Simulation summary

Calculations on Ga-site Se (SeGa) (3-fold site) in FeGa3 [P42/mnm] (1 out of 24) with r2SCAN (remark: doubtful) yield a unit-cell parameter a of 6.204 Å, a c of 6.496 Å, a mean distance between the dopant and its 3 nearest neighbours of 2.431 Å and a relative variation of the volume per atom of 0.620 %.

Calculations on the (10-10) surface of WRh5 [P-62m] (8.1 Å film) with r2SCAN+D3(BJ)-ATM+SOC yield a work function Φ of 4.46 eV.

Calculations on a neutral Sc-on-Pd antisite in Sc4Pd2AgGa [R-3m] (32-atom cell, from the pure elements) with r2SCAN yield a defect formation enthalpy ΔH_f of 2.25 eV.

With MS0, we obtain for a neutral vacancy on the Rb sublattice (VRb) in RbKCd2As2 [P-3m1] (24-atom cell, chemical potentials of the pure elements) a defect formation enthalpy ΔH_f of 2.00 eV.